Computed values

1. orthorhombic Sc5Bi [Cmmm], (010) facet, 20.9 Å film: MACE-MPA-0 (machine-learned potential) surface energy σ 1.41 J m-2
2. Hf2RhAu3 [P4mm], (110) surface, 9.8 Å film: TM (remark: doubtful: it includes the strain energy of another functional's geometry) surface energy σ 1.77 J m-2
3. orthorhombic Ti4NiAl7 [Immm], (001) facet, 12.0 Å film: HSEsol (remark: doubtful: it includes the strain energy of another functional's geometry) surface energy σ 2.02 J m-2
4. trigonal Ta2W3Mo4 [P-3m1], (11-20) facet, 4.5 Å film: GGA-PBEsol surface energy σ 3.18 J m-2
5. orthorhombic AgAl3 [Pmmn], (010) facet, 4.0 Å film: r²SCAN+rVV10 (remark: doubtful: it includes the strain energy of another functional's geometry) surface energy σ 1.32 J m-2
6. cubic ordered Ba0.5Sr0.25Ca0.25 [F-43m], (110) facet, 16.6 Å film: DFT-LDA (remark: doubtful: it includes the strain energy of another functional's geometry) surface energy σ 0.38 J m-2
7. TiVGe [Pnma], (001) surface, 12.0 Å film: GGA-PBEsol surface energy σ 2.58 J m-2
8. BaMg5Ga2 [Immm], (100) surface, 11.2 Å film: GGA-PBEsol surface energy σ 0.84 J m-2
9. tetragonal Nb3Si2 [P4/mbm], (100) facet, 13.4 Å film: GGA-PBEsol surface energy σ 2.70 J m-2
10. trigonal ordered Ga0.25Al0.75P0.75As0.25 [P3m1], (11-20) facet, 7.8 Å film: HSE surface energy σ 0.79 J m-2
11. orthorhombic Hf2NbAl [Cmcm], (010) facet, 9.9 Å film: HSEsol (remark: doubtful: it includes the strain energy of another functional's geometry) surface energy σ 2.37 J m-2
12. rhombohedral MgZr3Rh4 [R-3m], (11-20) facet, 6.8 Å film: HSE (remark: doubtful: it includes the strain energy of another functional's geometry) surface energy σ 1.61 J m-2
13. monoclinic LiFePb2O6 [C2/c], (010) facet, 7.9 Å film: HSE (remark: not the ground state; doubtful: it includes the strain energy of another functional's geometry) surface energy σ 1.24 J m-2
14. tetragonal Ti2MoAu [P4/mmm], (110) facet, 6.8 Å film: GGA-PBEsol surface energy σ 2.14 J m-2
15. tetragonal MgSO4 [I41/amd], (110) facet, 7.0 Å film: HISS (remark: doubtful: it includes the strain energy of another functional's geometry) surface energy σ 0.46 J m-2
16. orthorhombic Zn2GaNO2 [Cmc21], (100) facet, 4.8 Å film: SevenNet-0 (machine-learned potential) surface energy σ 0.72 J m-2
17. tetragonal PuIn [P4/mmm], (110) facet, 6.6 Å film: PET-OMat-S (machine-learned potential) surface energy σ 0.86 J m-2
18. rhombohedral Fe2Co2Ni [R3m], (11-20) facet, 4.9 Å film: r²SCAN surface energy σ 2.40 J m-2
19. orthorhombic Li2TlCl3 [Immm], (010) facet, 5.1 Å film: mBEEF (remark: doubtful: it includes the strain energy of another functional's geometry) surface energy σ 0.09 J m-2
20. SrIn5 [P6/mmm], (10-10) surface, 17.9 Å film: r²SCAN+rVV10 surface energy σ 0.79 J m-2
21. monoclinic Pd5Al2 [C2/c], (001) facet, 3.6 Å film: BEEF-vdW (remark: doubtful: it includes the strain energy of another functional's geometry) surface energy σ 1.48 J m-2
22. orthorhombic Ta5Co [Cmmm], (010) facet, 19.9 Å film: BEEF-vdW (remark: doubtful: it includes the strain energy of another functional's geometry) surface energy σ 2.66 J m-2
23. orthorhombic Cs2MnSnTe4 [Fddd], (001) facet, 6.3 Å film: SevenNet-0 (machine-learned potential) surface energy σ 0.06 J m-2
24. Li3CuCl4 [R3m], (11-20) surface, 7.6 Å film: r²SCAN+D3(BJ) surface energy σ 0.34 J m-2